Calculated properties

Within PBEsol, GaAlO3 in R32 is found to have a lattice parameter a of 4.891 Å and a c-axis length of 13.23 Å.
A phosphorus-on-sulfur substitution (P_S) in wurtzite ZnS in P63mc (25% P) was studied in PBE, where its lattice parameter a equals 3.798 Å, its c-axis length equals 6.464 Å, its average bond length at the dopant site (4 nearest neighbors) equals 2.393 Å and its atomic volume change ΔΩ/Ω_0 equals -0.090 %.
Within PBEsol, a cadmium-on-aluminum substitution (Cd_Al) (site 1 of 2) in ordered Sc0.2In0.4Al0.4N in R3m (16.7% Cd) is found to have a lattice parameter a of 3.363 Å, a c-axis length of 41.44 Å, an average bond length at the dopant site (4 nearest neighbors) of 2.259 Å and an atomic volume change ΔΩ/Ω_0 of 2.610 %.
A hafnium-on-thorium substitution (Hf_Th) in ThPtSn in F-43m (1 in 8) was studied in r2SCAN, where its lattice parameter a equals 6.745 Å, its average bond length at the dopant site (4 nearest neighbors) equals 2.752 Å and its atomic volume change ΔΩ/Ω_0 equals -2.265 %.
A silicon-on-germanium substitution (Si_Ge) in MnP-type PdGe (25% Si) was studied in r2SCAN, where its lattice parameter a equals 5.703 Å, its b equals 3.547 Å, its c-axis length equals 6.249 Å, its average bond length at the dopant site (8 nearest neighbors) equals 2.617 Å and its atomic volume change ΔΩ/Ω_0 equals -2.091 %.
Within PBEsol, NbAl12 in Im-3 is found to have a lattice parameter a of 7.614 Å.
Within PBEsol, K2TaNbO6 in Pm is found to have a lattice parameter a of 3.978 Å, a b of 7.958 Å and a c-axis length of 4.019 Å.
An oxygen-on-nitrogen substitution (O_N) (site 4 of 4) in ordered Al0.25Ga0.75N in P3m1 (1 in 16) was studied in r2SCAN, where its lattice parameter a equals 3.174 Å, its c-axis length equals 10.34 Å, its average bond length at the dopant site (4 nearest neighbors) equals 2.005 Å and its atomic volume change ΔΩ/Ω_0 equals 1.232 %.
Within rev-vdW-DF2, ordered WSe0.5Te1.5 in P3m1 is found to have a lattice parameter a of 3.476 Å and a c-axis length of 13.86 Å.
Within PBEsol, ordered W0.5Mo0.5 in Cmmm is found to have a lattice parameter a of 3.138 Å, a b of 4.437 Å, a c-axis length of 4.448 Å, a crystal density of 15.00 g/cm³, a mean nearest-neighbour distance of 2.717 Å and a minimum atomic pair distance r_min of 2.717 Å.
Within PBE, LiCrO2 in C2/m is found to have a lattice parameter a of 4.944 Å, a b of 2.940 Å and a c-axis length of 5.130 Å.
A silicon-on-bismuth substitution (Si_Bi) (site 2 of 2) in GeBi4Te7 in P-3m1 (1 in 12) was studied in r2SCAN+rVV10, where its lattice parameter a equals 4.333 Å, its c-axis length equals 24.18 Å, its average bond length at the dopant site (6 nearest neighbors) equals 2.985 Å and its atomic volume change ΔΩ/Ω_0 equals -1.623 %.
Within PBEsol, Si2CGe in P3m1 is found to have a lattice parameter a of 3.439 Å, a c-axis length of 11.77 Å, a crystal density of 3.880 g/cm³, a mean nearest-neighbour distance of 2.057 Å and a minimum atomic pair distance r_min of 1.898 Å.
Within r2SCAN+D3(BJ), CdSn5O6 in Pmm2 is found to have a lattice parameter a of 3.783 Å, a b of 11.35 Å and a c-axis length of 4.692 Å.
Within PBEsol, P substituting for B in Ni2B in I4/mcm (1 in 8) is found to have a lattice parameter a of 4.971 Å, a c-axis length of 4.257 Å, an average bond length at the dopant site (10 nearest neighbors) of 2.211 Å and an atomic volume change ΔΩ/Ω_0 of 3.267 %.
GeBiSb3Te7 in P3m1 was studied in rev-vdW-DF2, where its lattice parameter a equals 4.329 Å and its c-axis length equals 23.58 Å.